{"compound": "TmPtSb", "space_group": "F4̄3m, No. 216", "method": "WC", "calculated energy gap [eV]": 0.00}